DFT results

When K4CdBr6 [Im-3m] is calculated with hybrid DFT (HSE06), the calculated min. direct gap is 4.85 eV. When KNbBr6 [I-4] is calculated with hybrid DFT (HSE06), the calculated min. direct gap is 2.38 eV. When Fe3UO6 [R-3] is calculated with hybrid DFT (HSE06), the calculated min. direct gap is 0.94 eV. We ran hybrid DFT (HSE06) on KLu2F7 [P4/mbm] and found that its calculated min. direct gap is 8.45 eV. When NiWN2 [P6_3/mmc] is calculated with hybrid DFT (HSE06), the calculated min. direct gap is 0.98 eV. We ran hybrid DFT (HSE06) on Li2SiSe3 [Cmc21] and found that its calculated min. direct gap is 3.46 eV. We ran r²SCAN+rVV10 on ordered Rb0.5Na0.5SbO3 [P-31m] and found that its calculated min. direct gap is 3.69 eV. We ran r²SCAN+U on Ag3CoF6 [C2/m] and found that its calculated min. direct gap is 1.07 eV. We ran hybrid DFT (HSE06) on CrVO4-type thallium(III) phosphate and found that its calculated min. direct gap is 2.92 eV. We ran r²SCAN+rVV10 on AuO [I4_1/a] and found that its calculated min. direct gap is 0.43 eV. We ran HSE06+D3 on ordered Zr0.5Ti0.5Se2 [P2/m] and found that its calculated min. direct gap is 0.37 eV, its crystal density is 5.71 g cm⁻³ and its decomposition energy (negative if stable) is 20 meV/atom. When CsBiP2S6 [Pc] is calculated with hybrid DFT (HSE06), the calculated min. direct gap is 2.42 eV. We ran hybrid DFT (HSE06) on Mg2In2Se5 [P-3m1] and found that its calculated min. direct gap is 1.45 eV. We ran hybrid DFT (HSE06) on Sr2BC2N2(CN) [Cm] and found that its calculated min. direct gap is 2.25 eV and its crystal density is 2.87 g cm⁻³. When Lu3AlO6 [P21/c] is calculated with hybrid DFT (HSE06), the calculated min. direct gap is 6.59 eV, the crystal density is 9.32 g cm⁻³ and the decomposition energy (negative if stable) is 108 meV/atom. We ran hybrid DFT (HSE06) on TlSnBr3 [R3] and found that its calculated min. direct gap is 2.51 eV.